Computed values

Calculations on a slab cut parallel to the (11-20) plane of TaN (thickness of about 10 Å, with substitution of the outermost Ta by W) with PBE yield an average DOS within approximately ±0.2 eV of the Fermi level of 0.411 states/eV per atom. Calculations on neutral V_Al (11-fold site) in Al3Pt2 (space group P-3m1) (biaxial ε_∥ = -0.8% on (0001), 45 atoms/cell) with PBEsol yield an avg. 1NN radial relaxation around the defect (+ outward, − inward) of -0.044 Å and a largest displacement magnitude among host-lattice atoms of 0.174 Å. With LDA, we obtain for an atomically thin sheet of MoWO6 (space group Pmn2_1) (layer number N = 1) (remark: doubtful) an ionisation energy of 8.11 eV. Calculations on SnNiAg2 (space group P4/nmm) with PBEsol yield a lowest q = 0 optical phonon frequency ν_opt (minus sign if imaginary) of 75.32 cm-1. With PET-MAD-S 1.6 (machine-learned potential), we obtain for neutral Se_S in Cd3SSe2 (space group P-3m1) (24-atom supercell, referenced to the pure elements) a formation energy E_f of 0.18 eV. Calculations on an atomically thin sheet of GaTeCl (space group Pnnm) (2L) with r2SCAN+D3(BJ) yield a mean nearest-neighbour distance of 2.330 Å, a thickness d from the bottommost to the topmost atom of 12.49 Å and a mean interlayer spacing ⟨d⟩ of 7.275 Å. With PBEsol, we obtain for Sr_Ba in tetragonal BaO2 (site fraction 1/8) a substitutional energy of 0.13 eV. With PBE, we obtain for Zr6CO (space group P312) (remark: doubtful: it includes the strain energy of another functional's geometry) a formation enthalpy of -0.94 eV/atom. Calculations on Te_P in Ga4As3P (space group P-43m) (site fraction 1/4) with BLYP (remark: doubtful: it includes the strain energy of another functional's geometry) yield a substitutional energy of 0.98 eV. With HSE06@PBE, we obtain for an atomically thin sheet of 1T-SnSe2 (space group P-3m1) (2L) an ionisation energy of 6.43 eV. Calculations on the (010) surface plane of TiNb2HfC4 (space group C2/m) (6.3 Å thick film) with PBEsol yield a mean nearest-neighbour distance of 2.087 Å, a slab thickness between the outermost nuclei of 4.696 Å and a minimum atomic pair distance r_min of 2.030 Å. With PBEsol, we obtain for VTaN2 (space group P-6m2) (remark: doubtful) an average DOS within approximately ±0.2 eV of the Fermi level of 0.090 states/eV per atom. Calculations on a sheet of WMoS4 (space group Pm) (1 layer) with PBE+D3(BJ) yield a formation enthalpy of -0.90 eV/atom. With SCAN, we obtain for neutral O_i in SnGe (space group R-3m) (28-atom supercell, Sn-rich conditions) (remark: doubtful: it includes the strain energy of another functional's geometry) a formation energy E_f of -1.67 eV. Calculations on WSnO4 (space group I4_1md) with LDA yield an average DOS within approximately ±0.4 eV of the Fermi level of 0.494 states/eV per atom. With LDA, we obtain for the (110) surface plane of NiPtSi2 (space group P4mm) (9.2 Å thick film) a work function Φ of 5.08 eV.